formula & case & theory & remark & ¹¹⁵In quadrupolar coupling constant C_Q [MHz] \\
\hline
indium zinc oxide (amorphous, 2 In per 1 Zn) & In atom (bonded to 5 O; 2.94 Å from the defect) at an O vacancy (charge +2; the missing O was bonded to 4 In; nearest metals In at 2.4 Å, In at 2.4 Å, In at 2.7 Å, In at 2.9 Å and Zn at 3.6 Å) & LAK on r2SCAN geometries & such values missed their lab check, which had only other elements; a learned potential made the glass & 438 \\
indium gallium oxide (amorphous, 2 In per 1 Ga) & In atom (bonded to 5 O at 2.04 to 2.19 Å), sample 6, generated by quenching, no defect introduced & HSE06 on r2SCAN geometries & such values missed their lab check, which had only other elements; a learned potential made the glass & -242 \\